Formula, Symmetry, Method, Result
GeVO4, "Cmmm, #65", r²SCAN+U, crystal density 5.43 g cm⁻³; decomposition energy ΔE_d (compound minus competing phases) 7 meV/atom
Sc4Bi3Te, "Cmmm, #65", DFT (PBEsol), B_0 66 GPa